Task: estimate the DFT (r2SCAN) result for the (111) ThFeIr₂ surface (P4/mmm, no. 123).
Answer: work function 4.06 eV